Within HSE, an O vacancy near the interface of amorphous HfO2 on amorphous SiO2 (0.3 Å into the amorphous HfO2 from interface 1) (remark: one site in one model; shallow levels aren't counted; a lower structure may be missing) is found to have a q(E<sub>F</sub> = E<sub>CBM</sub>), a-HfO<sub>2</sub> of -2 e.